Simulation summary

Task: estimate the HSE06 ΔSCF on r2SCAN geometries result for an In atom (with a share of the trapped electrons; neighbours O at 2.10, 2.25, 2.42 and 2.45 Å; nearest metal Ga at 2.66 Å; 3.48 Å from the defect) at interstitial H (charge -1; as a hydroxyl; nearest metals Ga at 2.4 Å, Zn at 2.5 Å, Zn at 2.9 Å, Zn at 2.9 Å and Ga at 3.1 Å) in amorphous InGaZnO<sub>4</sub> cooled from the melt at 3 K/ps (remark: not checked against measurements; a learned potential made the glass; metals trap two of the electrons, and in HSE06 such forms are almost never as stable as charge +1; without the cell's charged background, about 0.2 eV higher per unit of positive charge).
Answer: In 3d core-level binding energy shift relative to the In average in the defect-free film -0.47 eV